Computed values

KCo(SeO4)2 in C2/m; r2SCAN+U shifted to the HSE06 gap; calculated absorption threshold measured from the band-gap energy: 0.09 eV; direct optical absorption onset E_onset at 10 μm⁻¹: 3.16 eV; direct-transition absorption coefficient α(589 nm): 0.00 per μm; theoretical maximum power conversion efficiency of a 0.5 μm thick solar cell from direct absorption: 4.5 %
Tb2GeBr2 in P-3m1; r2SCAN+rVV10 shifted to the HSE06 gap (remark: 4f levels left out); calculated absorption threshold measured from the band-gap energy: 0.44 eV; direct optical absorption onset E_onset at 10 μm⁻¹: 0.90 eV; direct-transition absorption coefficient α(589 nm): 32 per μm; theoretical maximum power conversion efficiency of a 0.5 μm thick solar cell from direct absorption: 7.4 %